1. amorphous In-Ga-Zn-O (In:Ga:Zn = 1:2:1), O atom (bonded to 1 Ga and 2 Zn; 3.39 Å from the defect) at an O vacancy (charge +2; the missing O was bonded to 1 In and 2 Ga; nearest metals Ga at 2.0 Å, In at 2.4 Å, Ga at 3.0 Å, Ga at 3.1 Å and Ga at 3.2 Å): r2SCAN (remark: not checked against measurements; a learned potential made the glass; without the cell's charged background, about 0.2 eV higher per unit of positive charge; with the core hole its sign may differ) initial-state O 1s binding-energy shift (relative to its element's mean in the defect-free film) -0.10 eV, initial-state O 1s binding-energy shift (relative to the same atom without the defect) 0.36 eV
2. OH⁻-induced rupture of the Si–C bond of SiF$_{3}$-CH$_{2}$CH$_{2}$SiH$_{3}$ (a molecular model of SiC or SiCO) in aqueous media, 3 further explicit waters, etchant at 1 mol/L, an alternative to the lowest path found, associative path: ωB97M-V/C-PCM//B3LYP-D4 (remark: this method missed its lab check; rough, as a constrained structure stands in for a saddle) Gibbs energy barrier at 25 °C (largest rise from the reactants or any minimum reached first) 144.4 kJ/mol
3. encounter complex for gas-phase conversion of Ta(CH₃)₃Cl₂ and AlCl₃ into Ta(CH₃)₂Cl₃ and Al(CH₃)Cl₂ by ligand exchange, spin singlet: r²SCAN-D4//ωB97X-D3(BJ) (remark: not checked against measurements) enthalpy at 298 K relative to the separated reactants -65.6 kJ/mol
4. a-InZnO (In:Zn = 1:3), O atom (bonded to 4 Zn; 3.54 Å from the defect) at an O vacancy with one H 2.5 Å away (charge -1; as H on metal; the missing O was bonded to 1 In and 3 Zn; the metals nearest to the vacant site are Zn at 1.5 Å, Zn at 1.7 Å, In at 2.1 Å, Zn at 2.1 Å and Zn at 3.1 Å): LAK on r²SCAN geometries (remark: such values missed their lab check; a learned potential made the glass; it may ionize in a larger cell; metals trap two of the electrons, and in HSE06 such forms are almost never as stable as charge +1) quadrupole coupling C_Q of ¹⁷O 1.74 MHz
5. α-Ga$_{2}$O$_{3}$ (R-3c) doped with Zr on 1.56% of the Ga sites (6.5×10²⁰ cm⁻³), periodic array of neutral dopants, at the undoped r2SCAN lattice, no spin-orbit coupling: r2SCAN (remark: not checked against measurements) calculated band gap of the undoped host 3.513 eV
6. RhCl(CO)$_{2}$ on the Al/Rh-terminated RhAl(110) surface at an initial Rh adatom coverage of 15.8 nm⁻², 1.01 nm² cell: RPBE//rev-vdW-DF2 (remark: the same calculation in rev-vdW-DF2 missed its lab check on clean surfaces; the surface itself rearranges) adsorption energy (negative if bound) -2.48 eV
7. H-covered 4H-SiC(000-1) with bilayer steps, apart from the reacting sites, reaction BH2* → BH* + H* (decomposition of an adsorbed fragment; the group's H moves to a surface Si atom that is two bonds from its site) at two neighbouring atoms of a step's edge (Si-BH2 and bare Si), 2.62 nm² cell: RPBE//r²SCAN+rVV10 (remark: not checked against measurements) reaction energy 0.62 eV
8. gas-phase dissociative electron attachment e⁻ + AsMe2(OSiMe3) → AsMe2⁻ + OSiMe3: r²SCAN-D4//ωB97X-D3(BJ) (remark: not checked against measurements) thermochemical threshold energy at 0 K 2.97 eV